Simulation summary

| Crystal | System | Theory | Remark | Result |
|---|---|---|---|---|
| β-Ga2O3 | Se on the O site, charge +2, on the O site with 3 Ga at 1.84 to 1.94 Å, atom: Ga with 3 O at 1.80 to 1.84 Å and 1 Se at 2.35 Å, 2.4 Å from the defect | HSE06 ΔSCF on r²SCAN geometries | such values missed their lab check, which had only other elements | core-level Ga 2p binding-energy shift (relative to the same site in the perfect crystal) 0.99 eV; core-level Ga 2p binding-energy shift (relative to the mean over Ga's sites in the perfect crystal) 1.03 eV |
| (100)-oriented Si0.5Ge0.5 with a 2×1 surface whose dimer atoms each carry one H | etch step (*Si)Ge(OH)3 + H2O(g) → *SiH + Ge(OH)4(g) (H2O breaking the last Ge-Si back bond; once the site has reacted with 2 H2O), scission of the 2.39 Å bond at the Ge with starting bonds Ge-O 1.78, 1.79, 1.80 Å and Ge-Si 2.39 Å, in-plane cell area 1.22 nm² | r²SCAN+rVV10 | its k-points omit Γ, so the gap may be too wide; one random arrangement of the alloy | highest occupied level of the slab (before the step, relative to vacuum) -5.02 eV; lowest unoccupied level of the slab (before the step, relative to vacuum) -3.20 eV |
| fluorite CaF2 | F–H defect pair (F_i–H_i), charge 0, C3v symmetry, local vibrational mode: the highest of 4, mainly a stretch of F-H | PBEsol at r²SCAN's lattice | rough, as the stretch pulls hard on its neighbours | harmonic wavenumber 2420 cm-1 |
| amorphous SiO2 after drying, with 1.4 free OH/nm² and exposed, strained Si centers | C atom (bonded to 2 H, C and Si) of intact adsorbed (3-aminopropyl)triethoxysilane, 0.69 nm⁻² coverage | HSE06 ΔSCF on r²SCAN+rVV10 geometries | its lab check passed, but had no case like this; one small patch, and a learned potential made the glass; the surface is metastable, as it has a lower form | core-level C 1s binding energy (from the vacuum level of the adsorbate-free surface, calibrated to one measured line) 290.25 eV |